Simulation summary

Calculations on As on the Se site in Cd2ZnSeTe2 (space group No. 156) (sublattice concentration 1/4) with PBEsol yield a calculated max. energy gap near E_F of 0.508 eV and a calculated HOMO-LUMO energy gap ΔE_HL of 0.000 eV.
Calculations on the (11-20) surface of HfTiC2 (space group R-3m) (6.4 Å film) with MACE-MPA-0 (machine-learned potential) yield a surface formation energy of 3.2 J m-2.
With HSE06, we obtain for a free-standing 2D crystal of hafnium disulfide (space group No. 194) (1-layer slab) an ionization energy of 7.6 eV.
With PBE, we obtain for a free-standing 2D crystal of ZrPtSe2Te2 (space group No. 6) (2-layer stack) (remark: doubtful) a vacuum work function of 4.8 eV.
Calculations on NbMoO4 (space group P21/c) with PBE yield an enthalpy of formation of -2.0 eV atom⁻¹.
Calculations on the (100) facet of theta-aluminum oxide (17.3-Å-thick slab) with HSE06@PBE yield an ionization energy of 8.2 eV.
With PBEsol, we obtain for a free-standing 2D crystal of gallium selenide (biaxial strain ε_∥ = -0.8%) an a-axis lattice constant of 3.722 Å and an out-of-plane distance between the outermost atoms of 4.837 Å.
Calculations on a neutral vacant Nb site in HfTaNbC3 (space group No. 156) (24-atom cell, chemical potentials of the pure elements) with rev-vdW-DF2 (remark: doubtful: it includes the strain energy of another functional's geometry) yield a defect formation energy of 5.9 eV.